At the ωB97M(2) with measured sublimation enthalpies level, the reaction Cu(hfac)(cod)(g) + 21/4 N2O(g) → Cu(s) + cod(g) + 5/4 CF4(g) + 7/2 CO2(g) + 1/4 CO(g) + 21/4 N2(g) + HF(g) (cod: 1,5-cyclooctadiene, hfac: hexafluoroacetylacetonate) (remark: the same calculation in ωB97M-V missed its lab check) shows a heat of reaction at 298 K (ΔH) of -16.89 eV.
At the r²SCAN+rVV10 level, the reaction O-H* + O-Al(OMe)2* → (O)2Al(OMe)* + MeOH (later ligand exchange; following O-H* + Al(OMe)3 → O-Al(OMe)2* + MeOH; the grafted Al is bonded to one O and one OH of the surface) on amorphous SiO2 with 4.1 OH per nm² (1.45 nm² cell) (remark: one patch of a glass that a learned potential made) shows a saddle-point distance R(H···O) of the bond formed in the reaction of 1.26 Å, a saddle-point distance R(O···H) of the bond broken in the reaction of 1.16 Å, a saddle-point distance R(Al···O) of the bond broken in the reaction of 1.80 Å and a saddle-point imaginary-mode frequency (lower bound) of 852 cm⁻¹.